NbTiZn$_6$Zr$_4$ (I4/mmm, tetragonal) / PBEsol / DOS within ~0.4 eV of E$_F$ 0.683 states/eV per atom / ω$_{max}$(Γ) of the simulation cell 252.0 cm-1
Lu$_3$O$_{12}$Sc$_3$Ta (R3, rhombohedral) / optB88-vdW (remark: doubtful: the average over energy may be far from the value at the Fermi level itself, and can even change the other way) / DOS within ~0.4 eV of E$_F$ 0.564 states/eV per atom
FeGaLa$_6$O$_2$ (Fm$\bar{3}$m, cubic) / LDA+U (remark: not the ground state) / DOS within ~0.4 eV of E$_F$ 0.964 states/eV per atom / spin polarization near the Fermi level -23.36 % / maximum local spin moment 3.752 μ_B
Fe$_6$GaIn$_2$Ti$_3$ (Immm, orthorhombic) / PBEsol / DOS within ~0.4 eV of E$_F$ 0.920 states/eV per atom / spin polarization near the Fermi level -54.65 % / shear modulus (VRH average) 96.67 GPa / Young's modulus (Voigt–Reuss–Hill average) 248.5 GPa / ω$_{max}$(Γ) of the simulation cell 281.0 cm-1 / maximum local spin moment 0.633 μ_B